When Mg on In's site next to a vacancy of O in bixbyite In2O3 (Ia-3) is calculated with HSE (remark: shallow levels aren't counted), the upper limit of the stable charge-state range is 2 e and the lowest stable charge state is 1 e.
We ran r2SCAN with HSE06 band edges on strontium substituting for cesium (Sr_Cs) in CsOH·2H2O (No. 29) (under growth conditions most conducive to the defect, on the 4a site at (0.15, 0.4, 0.39)) and found that its midgap formation energy is 1.04 eV.
We ran r²SCAN on the (10-11) surface of barium tetragermanate (BaGe4O9) (No. 150) (terminated by a half layer of O over Ge2O3) and found that its work function φ is 6.31 eV.
When interstitial O next to interstitial O in HfZrO4 (Pc) (an ordered alloy) is calculated with HSE (remark: the host may rearrange around O_i–O_i(+4); O_i–O_i(+4) may not be converged), the net magnetic moment of the defect with charge +4 is 0 μ_B.
We ran r²SCAN on the (100) surface of YRh4B4 (No. 137) (terminated by B over a half layer of Rh and YRh2B2) and found that its surface energy σ is 2.28 J/m².
We ran r2SCAN with HSE06 band edges on C on As's site in IrAs3 (Im-3) (in the growth that favours it most) and found that its midgap formation energy is 3.19 eV.
When an oxygen vacancy (V_O) in neodymium metaborate (NdB3O6) (No. 15) (on the 8f position with (x, y, z) = (0.11, 0.11, 0.71)) is calculated with r2SCAN with HSE06 band edges, the zero-phonon line for hole capture in charge state -1 is 6.12 eV, the structural relaxation energy after a defect of charge -1 captures a hole is 2.08 eV, the avg. phonon energy (h⁺ capture at q = -1) is 82 meV, the HR factor S, lower limit (h⁺ capture, charge state -1) is 25.4, the classical barrier for nonradiative hole capture in charge state -1 is 1.96 eV and the vertical emission energy for radiative hole capture by the -1 state is 4.04 eV.
We ran r²SCAN on the (100) surface of WMnB (No. 62) (terminated by B over Mn) and found that its outward relaxation of surface B atoms relative to the slab center is -0.24 Å.